We ran r2SCAN+rVV10 on the reaction Te(C2H5)2(g) → TeC2H5* + C2H5* (dissociative adsorption; TeC2H5 goes to the In atom and C2H5 to the As atom) at two bonded surface atoms (bare In and bare As) on clean InAs(110) (1.57 nm² cell) and found that its net Bader charge of the reacting As atom at the saddle point is -0.67 e, its net Bader charge of the reacting In atom at the saddle point is 0.77 e, its net Bader charge of the reacting Te atom at the saddle point is 0.01 e and its net Bader charge of the reacting C atom at the saddle point is -0.09 e.